DFT results

formula & symmetry & case & theory & conduction band minimum below the vacuum level [eV] \\
\hline
trigonal PtRbCsC2 & P3m1, no. 156 & (11-20) surface plane, film thickness 5.5 Å & DFT-PBEsol & 0.61 \\